Ni3Sn-type Ti3In: calculated and measured properties

Lattice constant c
- calculated, DFT (r2SCAN): 4.773 Å
- calculated, DFT (PBEsol): 4.729 Å
- expt.: 4.78 Å (D0_19 (Ni3Sn type), 298 K, X-ray diffraction)
- expt.: 4.76 Å (D0_19 (Ni3Sn type), 298 K, X-ray diffraction)

Lattice constant a
- calculated, DFT (r2SCAN): 5.901 Å
- calculated, DFT (PBEsol): 5.829 Å
- expt.: 5.89 Å (D0_19 (Ni3Sn type), 298 K, X-ray diffraction)
- expt.: 5.92 Å (D0_19 (Ni3Sn type), 298 K, X-ray diffraction)
- expt.: 5.85 Å (Ni3Sn type)